Computed values

| formula | system | theory | remark | electric quadrupole coupling constant C_Q of the O-17 nucleus [MHz] | EFG asymmetry parameter η |
|---|---|---|---|---|---|
| low-density non-crystalline InGaZnO₄ (mass density 4.75 g/cm³) | O atom (bonded to 1 In, 1 Ga and 1 Zn; 3.00 Å from the defect) at an O vacancy holding two H (charge +2; as one H on metal and a hydroxyl; the missing O was bonded to 2 In and 1 Zn; nearest metals In at 2.0 Å, Zn at 2.5 Å, Zn at 2.8 Å, Zn at 3.7 Å and Ga at 4.0 Å) | DFT-r2SCAN | such values missed their lab check; a learned potential made the glass; includes a lasting rearrangement of the glass | 5.41 | 0.21 |